First-principles data

| Formula | Symmetry | System | Theory | Remark | Result |
|---|---|---|---|---|---|
| InGaZnO4 | P2/m | Sn on Ga's site next to a vacancy of Zn, Ga and Zn ordered in rows, charge 0, spin 1/2, about C1 symmetry | r2SCAN on HSE06 geometries | this charge is never the stable one | summed spin population Σρ(Ga) -0.01 electrons; summed spin population Σρ(In) -0.02 electrons; summed spin population Σρ(O) 1.00 electrons; summed spin population Σρ(Sn) 0.00 electrons; summed spin population Σρ(Zn) 0.02 electrons |
| β-Ga2O3 | C2/m | W on Ga's site, charge +2, spin 1/2, on the Ga site with 6 O at a mean 2.00 Å, about Cs symmetry | r2SCAN on HSE06 geometries | - | summed spin population Σρ(Ga) 0.06 electrons; summed spin population Σρ(O) 0.20 electrons; summed spin population Σρ(W) 0.74 electrons |
| wurtzite GaN | P63mc | N on Ga's site, charge +3, spin 1/2, about Cs symmetry | r2SCAN on HSE06 geometries | - | summed spin population Σρ(Ga) -0.01 electrons; summed spin population Σρ(N) 1.01 electrons |
| alpha-quartz SiO2 | P3221 | Ga on Si's site next to interstitial H, charge -1, spin 1/2, about C1 symmetry | PBEsol on HSE06 geometries | this charge is never the stable one | summed spin population Σρ(Ga) 0.51 electrons; summed spin population Σρ(H) 0.00 electrons; summed spin population Σρ(O) 0.45 electrons; summed spin population Σρ(Si) 0.03 electrons |